Computed values

## Zn2CuAl2Te6 [#1]
LDA results
remark: doubtful: it includes the strain energy of another functional's geometry
alloy formation enthalpy from the R3 parent compounds Zn3Al2Te6 and Cu3Al2Te6: 12.25 meV/atom